Simulation summary

At the rev-vdW-DF2 level, an ordered monolayer of the phosphonic acid C18H39O3P (R-PO(OH)2 → RPO3* + H2, R = octadecyl) on pristine (111) facet of Rh (remark: this kind of calculation missed its lab check) shows an energetically most favorable coverage on a per-molecule basis (out of 3.22, 4.02 and 4.6) of 4.02 molecules/nm².